Simulation summary

solid Ta4F20 (molecular crystal, space group C2/m, 1 formula unit per primitive cell) was studied in r²SCAN+rVV10//rev-vdW-DF2 (remark: the same calculation in rev-vdW-DF2 missed its lab check on differences between like compounds; melting and decomposition are ignored; a very soft mode may overstate the entropy and pressure), where its log₁₀(P_sat/Pa) at 0 °C equals -7.8, its log₁₀(P_sat/Pa) at 25 °C equals -5.9, its log₁₀(P_sat/Pa) at 50 °C equals -4.3, its log₁₀(P_sat/Pa) at 100 °C equals -1.8 and its temperature at which the vapour pressure of the solid reaches 1 Torr equals 479 K. Within PBE0-D4//rev-vdW-DF2, solid Zn4(OCH2tBu)4(Et)4 (molecular crystal, space group P42/n, 2 formula units per primitive cell) (remark: the same calculation in rev-vdW-DF2 missed its lab check on differences between like compounds; melting and decomposition are ignored; this method overstates metal-organics' vapor pressures, on average over tenfold; a very soft mode may overstate the entropy and pressure) is found to have a log₁₀(P_sat/Pa) at 25 °C of -6.5, a log₁₀(P_sat/Pa) at 175 °C of 1.9, a log₁₀(P_sat/Pa) at 225 °C of 3.6, a log₁₀(P_sat/Pa) at 275 °C of 4.9 and a temperature at which the vapour pressure of the solid reaches 1 Torr of 454 K. Within r²SCAN-D4//rev-vdW-DF2, solid CH3NOSi (SMILES O=C=N[SiH3]) (molecular crystal, space group Pnma, 4 formula units per primitive cell) (remark: the same calculation in rev-vdW-DF2 missed its lab check on differences between like compounds; melting and decomposition are ignored; a very soft mode may overstate the entropy and pressure) is found to have a log₁₀(P_sat/Pa) at -150 °C of -3.3, a log₁₀(P_sat/Pa) at -100 °C of 1.9, a log₁₀(P_sat/Pa) at -50 °C of 4.8, a log₁₀(P_sat/Pa) at 25 °C of 7.2 and a temperature at which the vapour pressure of the solid reaches 1 Torr of 176 K. solid C8H12GeO8 (SMILES CC(=O)[O][Ge]([O]C(C)=O)([O]C(C)=O)[O]C(C)=O) (molecular crystal, space group P-421c, 2 formula units per primitive cell, hypothetical packing copied from the Si analogue) was studied in PBE0-D4//rev-vdW-DF2 (remark: the same calculation in rev-vdW-DF2 missed its lab check on differences between like compounds; melting and decomposition are ignored), where its log₁₀(P_sat/Pa) at 25 °C equals -4.1, its log₁₀(P_sat/Pa) at 100 °C equals -0.1, its log₁₀(P_sat/Pa) at 150 °C equals 1.8, its log₁₀(P_sat/Pa) at 200 °C equals 3.2 and its temperature at which the vapour pressure of the solid reaches 1 Torr equals 434 K. Within rev-vdW-DF2, Cr(CO)6 in solid form (molecular crystal, space group Pnma, 4 formula units per primitive cell) (remark: this method missed its lab check on differences between like compounds; melting and decomposition are ignored; this method overstates metal-organics' vapor pressures, on average over tenfold; this functional's sublimation energies depend on the pseudopotentials) is found to have a log₁₀(P_sat/Pa) at -50 °C of -0.6, a log₁₀(P_sat/Pa) at 0 °C of 2.3, a log₁₀(P_sat/Pa) at 25 °C of 3.3, a log₁₀(P_sat/Pa) at 50 °C of 4.2 and a temperature at which the vapour pressure of the solid reaches 1 Torr of 270 K. solid Zn2(C7H16NO)2(Et)2 (C7H16NO has SMILES CN(C)CCC(C)(C)[O-]) (molecular crystal, space group P21/c, 2 formula units per primitive cell) was studied in rev-vdW-DF2 (remark: this method missed its lab check on differences between like compounds; melting and decomposition are ignored; this method overstates metal-organics' vapor pressures, on average over tenfold; this functional's sublimation energies depend on the pseudopotentials), where its log₁₀(P_sat/Pa) at 25 °C equals -3.9, its log₁₀(P_sat/Pa) at 100 °C equals 0.5, its log₁₀(P_sat/Pa) at 150 °C equals 2.5, its log₁₀(P_sat/Pa) at 200 °C equals 4.2 and its temperature at which the vapour pressure of the solid reaches 1 Torr equals 412 K. Within r²SCAN-D4//rev-vdW-DF2, solid Al2(C7H10F6NO2)2(Me)4 (C7H10F6NO2 has SMILES COCCNCC([O-])(C(F)(F)F)C(F)(F)F) (molecular crystal, space group P21/c, 2 formula units per primitive cell, hypothetical packing copied from the In analogue) (remark: the same calculation in rev-vdW-DF2 missed its lab check on differences between like compounds; melting and decomposition are ignored; this method overstates metal-organics' vapor pressures, on average over tenfold) is found to have a log₁₀(P_sat/Pa) at 0 °C of 0.1, a log₁₀(P_sat/Pa) at 25 °C of 1.7, a log₁₀(P_sat/Pa) at 50 °C of 2.9, a log₁₀(P_sat/Pa) at 100 °C of 5.0 and a temperature at which the vapour pressure of the solid reaches 1 Torr of 307 K. solid C8H18Cl4Si2 (SMILES CC(C)(C)[Si](Cl)(Cl)[Si](Cl)(Cl)C(C)(C)C) (molecular crystal, space group P-1, 1 formula unit per primitive cell) was studied in r²SCAN-D4//rev-vdW-DF2 (remark: the same calculation in rev-vdW-DF2 missed its lab check on differences between like compounds; melting and decomposition are ignored), where its log₁₀(P_sat/Pa) at 25 °C equals 2.0, its log₁₀(P_sat/Pa) at 50 °C equals 3.1, its log₁₀(P_sat/Pa) at 100 °C equals 4.8, its log₁₀(P_sat/Pa) at 150 °C equals 6.1 and its temperature at which the vapour pressure of the solid reaches 1 Torr equals 300 K. Within r²SCAN+rVV10//rev-vdW-DF2, SiBr4 in solid form (molecular crystal, space group P21/c, 4 formula units per primitive cell) (remark: the same calculation in rev-vdW-DF2 missed its lab check on differences between like compounds; melting and decomposition are ignored) is found to have a log₁₀(P_sat/Pa) at -50 °C of 0.6, a log₁₀(P_sat/Pa) at 0 °C of 2.9, a log₁₀(P_sat/Pa) at 25 °C of 3.8, a log₁₀(P_sat/Pa) at 50 °C of 4.5 and a temperature at which the vapour pressure of the solid reaches 1 Torr of 254 K. Ga2Cl4H2 in solid form (molecular crystal, space group C2/c, 2 formula units per primitive cell) was studied in rev-vdW-DF2 (remark: this method missed its lab check on differences between like compounds; melting and decomposition are ignored; a very soft mode may overstate the entropy and pressure; this functional's sublimation energies depend on the pseudopotentials), where its log₁₀(P_sat/Pa) at -25 °C equals -0.7, its log₁₀(P_sat/Pa) at 25 °C equals 2.0, its log₁₀(P_sat/Pa) at 75 °C equals 3.9 and its temperature at which the vapour pressure of the solid reaches 1 Torr equals 300 K. SbF3 in solid form (molecular crystal, space group Ama2, 2 formula units per primitive cell) was studied in PBE0-D4//rev-vdW-DF2 (remark: the same calculation in rev-vdW-DF2 missed its lab check on differences between like compounds; melting and decomposition are ignored; the crystal's bond lengths may be wrong, to judge by measurements), where its log₁₀(P_sat/Pa) at 25 °C equals -4.8, its log₁₀(P_sat/Pa) at 150 °C equals 0.8, its log₁₀(P_sat/Pa) at 200 °C equals 2.2, its log₁₀(P_sat/Pa) at 250 °C equals 3.3 and its temperature at which the vapour pressure of the solid reaches 1 Torr equals 472 K. Within r²SCAN-D4//rev-vdW-DF2, solid Ti(C7H7)(C5H4Me) (C7H7 has SMILES C1=CC=C[CH-]C=C1) (molecular crystal, space group P21/c, 4 formula units per primitive cell, hypothetical packing copied from the Zr analogue) (remark: the same calculation in rev-vdW-DF2 missed its lab check on differences between like compounds; melting and decomposition are ignored; this method overstates metal-organics' vapor pressures, on average over tenfold; a very soft mode may overstate the entropy and pressure) is found to have a log₁₀(P_sat/Pa) at 25 °C of 0.4, a log₁₀(P_sat/Pa) at 50 °C of 1.6, a log₁₀(P_sat/Pa) at 100 °C of 3.4, a log₁₀(P_sat/Pa) at 150 °C of 4.8 and a temperature at which the vapour pressure of the solid reaches 1 Torr of 337 K. Within r²SCAN-D4//rev-vdW-DF2, solid Ti(C5H5)Cl3 (molecular crystal, space group P21/m, 2 formula units per primitive cell) (remark: the same calculation in rev-vdW-DF2 missed its lab check on differences between like compounds; melting and decomposition are ignored; this method overstates metal-organics' vapor pressures, on average over tenfold; a very soft mode may overstate the entropy and pressure) is found to have a log₁₀(P_sat/Pa) at 25 °C of 1.4, a log₁₀(P_sat/Pa) at 50 °C of 2.4, a log₁₀(P_sat/Pa) at 100 °C of 4.0, a log₁₀(P_sat/Pa) at 150 °C of 5.1 and a temperature at which the vapour pressure of the solid reaches 1 Torr of 315 K. Within rev-vdW-DF2, solid Al(C17H32N3)(Me)2 (C17H32N3 has SMILES CCN(CC)C(=NC1CCCCC1)[N-]C1CCCCC1) (molecular crystal, space group C2/c, 2 formula units per primitive cell) (remark: this method missed its lab check on differences between like compounds; melting and decomposition are ignored; this method overstates metal-organics' vapor pressures, on average over tenfold; this functional's sublimation energies depend on the pseudopotentials) is found to have a log₁₀(P_sat/Pa) at 25 °C of -6.6, a log₁₀(P_sat/Pa) at 150 °C of 0.6, a log₁₀(P_sat/Pa) at 200 °C of 2.3, a log₁₀(P_sat/Pa) at 250 °C of 3.8 and a temperature at which the vapour pressure of the solid reaches 1 Torr of 467 K. solid In(acac)3 (molecular crystal, space group P21/c, 4 formula units per primitive cell, hypothetical packing copied from the Cr analogue) was studied in r²SCAN-D4//rev-vdW-DF2 (remark: the same calculation in rev-vdW-DF2 missed its lab check on differences between like compounds; melting and decomposition are ignored; this method overstates metal-organics' vapor pressures, on average over tenfold; a very soft mode may overstate the entropy and pressure), where its log₁₀(P_sat/Pa) at 25 °C equals -1.5, its log₁₀(P_sat/Pa) at 50 °C equals 0.3, its log₁₀(P_sat/Pa) at 100 °C equals 3.0, its log₁₀(P_sat/Pa) at 150 °C equals 5.1 and its temperature at which the vapour pressure of the solid reaches 1 Torr equals 355 K. solid Sn(C4H10Se)2Cl4 (C4H10Se has SMILES CC[Se]CC) (molecular crystal, space group P21/c, 2 formula units per primitive cell) was studied in r²SCAN+rVV10//rev-vdW-DF2 (remark: the same calculation in rev-vdW-DF2 missed its lab check on differences between like compounds; melting and decomposition are ignored), where its log₁₀(P_sat/Pa) at 25 °C equals -8.8, its log₁₀(P_sat/Pa) at 175 °C equals 0.4, its log₁₀(P_sat/Pa) at 225 °C equals 2.2, its log₁₀(P_sat/Pa) at 275 °C equals 3.7 and its temperature at which the vapour pressure of the solid reaches 1 Torr equals 495 K. Within PBE0-D4//rev-vdW-DF2, solid Ga2(C2H6NO)2(Me)4 (C2H6NO has SMILES CN(C)[O-]) (molecular crystal, space group P21/c, 2 formula units per primitive cell) (remark: the same calculation in rev-vdW-DF2 missed its lab check on differences between like compounds; melting and decomposition are ignored; this method overstates metal-organics' vapor pressures, on average over tenfold) is found to have a log₁₀(P_sat/Pa) at 25 °C of 0.2, a log₁₀(P_sat/Pa) at 75 °C of 2.6, a log₁₀(P_sat/Pa) at 125 °C of 4.4 and a temperature at which the vapour pressure of the solid reaches 1 Torr of 338 K. Ru(C5H5)(CO)2I in solid form (molecular crystal, space group P21/c, 4 formula units per primitive cell, an ordered model of a disordered crystal) was studied in r²SCAN+rVV10//rev-vdW-DF2 (remark: the same calculation in rev-vdW-DF2 missed its lab check on differences between like compounds; melting and decomposition are ignored), where its log₁₀(P_sat/Pa) at 25 °C equals -2.3, its log₁₀(P_sat/Pa) at 50 °C equals -0.9, its log₁₀(P_sat/Pa) at 100 °C equals 1.3, its log₁₀(P_sat/Pa) at 150 °C equals 3.0 and its temperature at which the vapour pressure of the solid reaches 1 Torr equals 397 K. Within PBE0-D4//rev-vdW-DF2, solid Zn(Me)2 (molecular crystal, space group P21/c, 4 formula units per primitive cell) (remark: the same calculation in rev-vdW-DF2 missed its lab check on differences between like compounds; melting and decomposition are ignored; this method overstates metal-organics' vapor pressures, on average over tenfold) is found to have a log₁₀(P_sat/Pa) at -150 °C of -4.3, a log₁₀(P_sat/Pa) at -100 °C of 0.8, a log₁₀(P_sat/Pa) at -50 °C of 3.5, a log₁₀(P_sat/Pa) at 25 °C of 5.9 and a temperature at which the vapour pressure of the solid reaches 1 Torr of 194 K. Mn(CO)5Cl in solid form (molecular crystal, space group Pnma, 4 formula units per primitive cell) was studied in r²SCAN-D4//rev-vdW-DF2 (remark: the same calculation in rev-vdW-DF2 missed its lab check on differences between like compounds; melting and decomposition are ignored; this method overstates metal-organics' vapor pressures, on average over tenfold), where its log₁₀(P_sat/Pa) at -25 °C equals -1.6, its log₁₀(P_sat/Pa) at 25 °C equals 1.3, its log₁₀(P_sat/Pa) at 75 °C equals 3.3 and its temperature at which the vapour pressure of the solid reaches 1 Torr equals 316 K. solid Zr(C8H13O3)4 (C8H13O3 has SMILES CC([O-])=CC(=O)OC(C)(C)C) (molecular crystal, space group I41/a, 2 formula units per primitive cell) was studied in r²SCAN+rVV10//rev-vdW-DF2 (remark: the same calculation in rev-vdW-DF2 missed its lab check on differences between like compounds; melting and decomposition are ignored; a very soft mode may overstate the entropy and pressure), where its log₁₀(P_sat/Pa) at 25 °C equals -13.6, its log₁₀(P_sat/Pa) at 200 °C equals -0.5, its log₁₀(P_sat/Pa) at 250 °C equals 1.6, its log₁₀(P_sat/Pa) at 300 °C equals 3.4 and its temperature at which the vapour pressure of the solid reaches 1 Torr equals 536 K. solid Ga2(mmp)2Cl4 (molecular crystal, space group P21/c, 2 formula units per primitive cell) was studied in r²SCAN-D4//rev-vdW-DF2 (remark: the same calculation in rev-vdW-DF2 missed its lab check on differences between like compounds; melting and decomposition are ignored; this method overstates metal-organics' vapor pressures, on average over tenfold), where its log₁₀(P_sat/Pa) at 25 °C equals -5.0, its log₁₀(P_sat/Pa) at 150 °C equals 1.7, its log₁₀(P_sat/Pa) at 200 °C equals 3.4, its log₁₀(P_sat/Pa) at 250 °C equals 4.7 and its temperature at which the vapour pressure of the solid reaches 1 Torr equals 435 K. Re2(CO)10 in solid form (molecular crystal, space group C2/c, 2 formula units per primitive cell) was studied in r²SCAN+rVV10//rev-vdW-DF2 (remark: the same calculation in rev-vdW-DF2 missed its lab check on differences between like compounds; melting and decomposition are ignored), where its log₁₀(P_sat/Pa) at -25 °C equals -4.7, its log₁₀(P_sat/Pa) at 25 °C equals -1.1, its log₁₀(P_sat/Pa) at 75 °C equals 1.5 and its temperature at which the vapour pressure of the solid reaches 1 Torr equals 363 K. solid Sb2Cl10 (SMILES [Cl][Sb-]1([Cl])([Cl])([Cl])[Cl+][Sb-]([Cl])([Cl])([Cl])([Cl])[Cl+]1) (molecular crystal, space group P21/c, 4 formula units per primitive cell) was studied in rev-vdW-DF2 (remark: this method missed its lab check on differences between like compounds; melting and decomposition are ignored; this functional's sublimation energies depend on the pseudopotentials), where its log₁₀(P_sat/Pa) at -25 °C equals -1.0, its log₁₀(P_sat/Pa) at 25 °C equals 1.7, its log₁₀(P_sat/Pa) at 75 °C equals 3.6 and its temperature at which the vapour pressure of the solid reaches 1 Torr equals 309 K.